Compound & Space group & Method & C33 [GPa] & C44 [GPa] & C66 [GPa] & experiment \\
\hline
rock-salt PbTe & Fm-3m & r2SCAN+D3 & 123 & 15.5 & 15.5 & C44 13.4 GPa (NaCl structure, single crystal, 298 K, ultrasonic) \\
ceria (CeO$_2$) & - & MS2 & 363 & 56.7 & 56.7 & C44 60 GPa (fluorite, single crystal, 298 K) \\
rock-salt TiC & Fm-3m & rev-vdW-DF2 & 540 & 171 & 171 & C44 178 GPa (single crystal, 298 K) \\
AlO(OH) & Pmn21 & DFT (PBEsol) & 368 & 180 & 130 & - \\
monoclinic Cu$_2$GeS$_3$ & - & SCAN & 145 & 31.0 & 43.9 & - \\
KCl & - & DFT (PBEsol) & 43.3 & 6.5 & 6.5 & C44 6.25 GPa (single crystal, 293 K, ultrasonic) \\
cubic NbC & - & revPBE+D3 & 749 & 177 & 177 & C44 150 GPa (rock salt, single crystal) \\
rock-salt BaSe & Fm-3m & optB88-vdW & 92.0 & 15.2 & 15.2 & - \\
Ti$_2$InC MAX phase & - & r2SCANh & 278 & 97.3 & 123 & - \\
spinel ZnCr$_2$O$_4$ & - & HSE06 hybrid DFT & 287 & 99.8 & 99.8 & - \\
NaCl & - & r2SCAN+D4 & 61.7 & 13.8 & 13.8 & C44 12.6 GPa (rocksalt, single crystal, adiabatic), C66 12.8 GPa (single crystal) \\
wolframite InTaO$_4$ & P2/c & optB88-vdW & 288 & 74.9 & 69.1 & - \\